Simulation summary

1. WNi7 (Fm-3m): DFT (PBEsol) (remark: doubtful) largest local magnetic moment (spin contribution) 0.010 μ_B, spin polarisation in the vicinity of the Fermi level -18.84 %, GH 106.8 GPa, Young's modulus (Voigt–Reuss–Hill average) 279.6 GPa, second-order elastic constant C11 332.1 GPa, second-order elastic constant C12 200.7 GPa